First-principles data

Calculations on the gas-phase reaction RhCp(cod) → Rh(cod) + Cp (cod: 1,5-cyclooctadiene) with a collision-limit estimate on r2SCAN-D4//PBE0-D3(BJ) (remark: not checked against measurements) yield a log10 of an upper bound on the high-pressure rate constant in s⁻¹ (200 °C) of -21.6, a log10 of an upper bound on the high-pressure rate constant in s⁻¹ (300 °C) of -14.3 and a log10 of an upper bound on the high-pressure rate constant in s⁻¹ (400 °C) of -9.1.